With PBEsol, we obtain for Sr2Lu2Cu2SeS5 [Cm] a computed E_g of 1.03 eV.

Calculations on cubic GaCoNi₂ [F-43m] with MS2 (remark: doubtful: it includes the strain energy of another functional's geometry) yield a formation energy from the elements of -0.26 eV atom⁻¹.

With vdW-DF-C09, we obtain for orthorhombic Ba₄PCl₅ [Immm] an average volume per atom of 34.3 Å³ per atom.

Calculations on 3R-NbS₂ ((0001) biaxial strain, ε = +0.5%) with optB88-vdW yield a density of states N(E) averaged over approximately E_F ± 0.2 eV of 1.002 states/eV per atom, a mean Fermi velocity ⟨v_F⟩ of 2.073 10⁵ m/s, an E(ε) − E(0) of 0.897 meV atom⁻¹ and a mean in-plane stress (negative in compression) of 1.144 GPa.

With PBEsol, we obtain for rhombohedral HgCd₃Sb₄As₄ [R3m] a formation energy from the elements of 0.10 eV atom⁻¹.

With r2SCAN, we obtain for tetragonal SnAgBaNaS₄ [I-4] a computed E_g of 1.64 eV.

Calculations on tetragonal K₂Fr₂OBr₂ [I4/mmm] with r2SCAN+D3(BJ)-ATM yield an average volume per atom of 36.1 Å³ per atom.

With HSE06, we obtain for 8H-SiC [P63mc] a length of lattice vector a of 3.074 Å, a c of 20.10 Å, a D_calc of 3.238 g cm⁻³ and a ⟨d_NN⟩ of 1.882 Å. When it is measured, a = 3.079, c = 20.147 Å (8H). When SiC (4-layer polytype, P63mc) is measured, the density is 3.19 g/cm³ (ceramic, sintered, mixed 4H/6H, powder with 0.22 wt% O).